Crystal & System & Functional & Remark & Result \\
\hline
N on O's site in amorphous In-Ga-Zn oxide (In:Ga:Zn = 2:2:1) & Fermi level at the conduction band minimum, against ½N2 and ½O2 & DD-PBE0 & a learned potential made the glass; not checked against measurements, and a related check on crystals missed & σ(E_f) over sites, q = +1 0.41 eV; σ(E_f) over sites, q = -1 0.32 eV \\
interstitial F in amorphous In-Ga-Zn oxide (In:Ga:Zn = 5:1:3) & Fermi level at the conduction band minimum, against ½F2 & HISS & a learned potential made the glass; not checked against measurements & σ(E_f) over sites, q = -1 0.29 eV \\
an O vacancy holding one H in amorphous In-Ga-Zn oxide (In:Ga:Zn = 4:2:3) & Fermi level at the conduction band minimum, against ½O2 and ½H2 & HSE06 (relaxed in HSE06) & a learned potential made the glass; not checked against measurements; some of its traps are shallow in r2SCAN, and may ionise in a larger cell & σ(E_f) over sites, q = -1 0.47 eV \\
interstitial H in amorphous In-Ga-Zn oxide (In:Ga:Zn = 1:2:1) & Fermi level at the conduction band minimum, against ½H2 & HISS & a learned potential made the glass; not checked against measurements; some of its traps are shallow in r2SCAN, and may ionise in a larger cell & σ(E_f) over sites, q = -1 0.40 eV \\
O vacancy that has trapped two H in amorphous In–Ga–Zn oxide of composition In:Ga:Zn = 1:1:2 & Fermi level at the conduction band minimum, against ½O2 and ½H2 & HISS & a learned potential made the glass; not checked against measurements & σ(E_f) over sites, q = +2 0.23 eV; σ(E_f) over sites, q = 0 0.37 eV \\
V_O defect in amorphous In-Ga-Zn oxide, In/Ga/Zn = 5/1/6 & Fermi level at the conduction band minimum, against ½O2 & HISS & a learned potential made the glass; not checked against measurements; some of its traps are shallow in r2SCAN, and may ionise in a larger cell & σ(E_f) over sites, q = 0 0.50 eV \\
H-occupied O vacancy in amorphous In-Ga oxide with In:Ga = 1:2 & Fermi level at the conduction band minimum, against ½O2 and ½H2 & r2SCAN meta-GGA & a learned potential made the glass; not checked against measurements; some of its traps are shallow in r2SCAN, and may ionise in a larger cell & σ(E_f) over sites, q = -1 0.57 eV \\
interstitial oxygen in amorphous InGaZnO4 quenched at 270 K/ps & Fermi level at the conduction band minimum, against ½O2 & r2SCAN meta-GGA & a learned potential made the glass; not checked against measurements, and a related check on crystals missed & σ(E_f) over sites, q = 0 0.21 eV; σ(E_f) over sites, q = -2 0.36 eV \\
an O vacancy in amorphous In-Ga oxide (In:Ga = 2:1) & Fermi level at the conduction band minimum, against ½O2 & HSE06 (relaxed in HSE06) & a learned potential made the glass; not checked against measurements & σ(E_f) over sites, q = +2 0.65 eV \\
chlorine incorporated in place of oxygen in an amorphous oxide of In, Ga and Zn in the atomic ratio 2:1:2 & Fermi level at the conduction band minimum, against ½Cl2 and ½O2 & DD-PBE0 & a learned potential made the glass; not checked against measurements & σ(E_f) over sites, q = +1 0.42 eV \\
H-occupied O vacancy in amorphous Ga-Zn oxide with Ga:Zn = 1:2 & Fermi level at the conduction band minimum, against ½O2 and ½H2 & HSE06 (relaxed in HSE06) & a learned potential made the glass; not checked against measurements; some of its traps are shallow in r2SCAN, and may ionise in a larger cell & σ(E_f) over sites, q = -1 0.45 eV \\
chlorine incorporated in place of oxygen in an amorphous oxide of In, Ga and Zn in the atomic ratio 3:2:1 & Fermi level at the conduction band minimum, against ½Cl2 and ½O2 & HISS & a learned potential made the glass; not checked against measurements & σ(E_f) over sites, q = +1 0.71 eV \\